Calculations on Ag2Ta2P6O21 (P63/m, #176) with r²SCAN shifted to the HSE06 gap yield a n(E ⊥ c) at 589 nm of 1.74 and a refractive index n in the crystallographic c direction at λ = 589 nm of 1.70.

Calculations on InMnMgCl5 (C2/c, #15) with r²SCAN+U+rVV10 shifted to the HSE06 gap yield a n (λ = 589 nm, E at 35° to a) of 1.87, an index of refraction for b-polarized light (589 nm) of 1.90 and a refractive index n for 589 nm light polarised at 55° to the c axis of 1.91.

Calculations on BaPdI4O12 (P1, #1) with r²SCAN shifted to the HSE06 gap yield a n (λ = 589 nm, E at 12° to a) of 1.92, a refractive index at 589 nm in a direction 31° from the b axis of 2.01 and a refractive index n for 589 nm light polarised at 19° to the c axis of 2.11.

Calculations on FeGaF5 (Immm) with r²SCAN+U shifted to the HSE06 gap yield a refractive index along the a axis at 589 nm of 1.48, an index of refraction for b-polarized light (589 nm) of 1.49 and a refractive index n in the crystallographic c direction at λ = 589 nm of 1.49.

With r²SCAN+rVV10 shifted to the HSE06 gap, we obtain for C14H12N2O4 (P-1, #2) a n (λ = 589 nm, E at 29° to a) of 1.52, an index of refraction at 589 nm for light polarized almost perpendicular to the ac-plane of 1.98 and a refractive index n for 589 nm light polarised at 33° to the c axis of 2.11.

Calculations on MnRa3O5 (I4/mcm, #140) with r²SCAN+U shifted to the HSE06 gap yield a n(E ⊥ c) at 589 nm of 2.05 and a refractive index n in the crystallographic c direction at λ = 589 nm of 2.12.

Calculations on CsAg2NbBr8 (P-1) with r²SCAN+rVV10 shifted to the HSE06 gap yield a n (λ = 589 nm, E at 37° to a) of 2.27, a refractive index n for 589 nm light polarised at 34° to the c axis of 2.25 and a refractive index at 589 nm in a direction 50° from the b axis of 2.59.

With r²SCAN+rVV10 shifted to the HSE06 gap, we obtain for PmPr2K3Se6 (C2/m, #12) a refractive index along c* at a wavelength of 589 nm of 2.33, an index of refraction for b-polarized light (589 nm) of 2.52 and a refractive index along the a axis at 589 nm of 2.52.

Calculations on Ca3In2Br8 (C2/m) with r²SCAN+rVV10 shifted to the HSE06 gap yield an index of refraction for b-polarized light (589 nm) of 1.93, a refractive index n for 589 nm light polarised at 3° to the c axis of 1.93 and a refractive index at 589 nm for light polarized almost perpendicular to the bc plane of 1.97.

Calculations on Li5H4F (R-3m, #166) with r²SCAN shifted to the HSE06 gap yield a n(E ⊥ c) at 589 nm of 1.84 and a refractive index n in the crystallographic c direction at λ = 589 nm of 1.81.

Calculations on MoWCu2Sr4O12 (P4/m, #83) with r²SCAN shifted to the HSE06 gap yield a n(E ⊥ c) at 589 nm of 2.33 and a refractive index n in the crystallographic c direction at λ = 589 nm of 2.10.

Calculations on RhNaF4 (P21/c, #14) with r²SCAN shifted to the HSE06 gap yield a refractive index along the a axis at 589 nm of 1.69, an index of refraction for b-polarized light (589 nm) of 1.87 and a refractive index along c* at a wavelength of 589 nm of 1.89.

With r²SCAN shifted to the HSE06 gap, we obtain for PaMgSbO6 (P-31c, #163) a n(E ⊥ c) at 589 nm of 2.00 and a refractive index n in the crystallographic c direction at λ = 589 nm of 1.99.

With r²SCAN+rVV10 shifted to the HSE06 gap, we obtain for MgSrRaP2 (Cmc21, #36) a refractive index along the a axis at 589 nm of 3.08, an index of refraction for b-polarized light (589 nm) of 3.18 and a refractive index n in the crystallographic c direction at λ = 589 nm of 3.15.

Calculations on AmOF (R-3m) with r²SCAN shifted to the HSE06 gap yield a n(E ⊥ c) at 589 nm of 1.96 and a refractive index n in the crystallographic c direction at λ = 589 nm of 1.90.

Calculations on C7H5KO5S (P-1, #2) with r²SCAN+rVV10 shifted to the HSE06 gap yield a refractive index at 589 nm in a direction 38° from the b axis of 1.54, a n (λ = 589 nm, E at 28° to a) of 1.84 and a refractive index n for 589 nm light polarised at 17° to the c axis of 1.93.